| crystal | space group | case | functional | ε_inf specified in the AMSET settings |
|---|---|---|---|---|
| WO3 | Pbcm | - | perturbation theory (r²SCAN) | 5.3 |
| MgZn3Te4 | I-42m | - | perturbation theory (r²SCAN) | 7.0 |
| CaSnTe2 | P4/nmm | temperature: 300, bands: hse06, carriers: holes, doping: 19 | perturbation theory (r²SCAN) | 20.6 |
| Li5SrMgBi2Sb | R3m | temperature: 600, bands: hse06, carriers: electrons, doping: 19 | perturbation theory (r²SCAN) | 10.3 |
| HgIn2Te4 | R3 | temperature: 600, bands: hse06, carriers: holes, doping: 19 | perturbation theory (r²SCAN) | 8.6 |
| orthorhombic Sb2Se3 | - | temperature: 600, bands: hse06, carriers: electrons, doping: 19 | perturbation theory (r²SCAN) | 14.9 |
| PbSn2Te3 | Cmc21 | temperature: 600, bands: hse06, carriers: holes, doping: 19 | perturbation theory (r²SCAN) | 20.8 |
| Cu6TaNbTe8 | F-43m | temperature: 900, bands: hse06, carriers: electrons, doping: 19 | perturbation theory (r²SCAN) | 8.7 |
| tetragonal Cu2S | - | temperature: 600, bands: hse06, carriers: holes, doping: 19 | perturbation theory (r²SCAN) | 11.7 |
| Cu3TaTe3Se | R3m | temperature: 600, bands: hse06, carriers: holes, doping: 19 | perturbation theory (r²SCAN) | 8.3 |
| TlIn3S3 | Pnnm | temperature: 600, bands: hse06, carriers: holes, doping: 19 | perturbation theory (r²SCAN) | 9.2 |
| Cs3In13As10 | R3m | temperature: 600, bands: hse06, carriers: holes, doping: 19 | perturbation theory (r²SCAN) | 13.4 |